Calculated properties

crystal	theory	remark	activation energy including any defect formation [eV]
C diffusion in bulk bcc Mo	RPBE	the same calculation in r2SCAN missed its lab check	1.24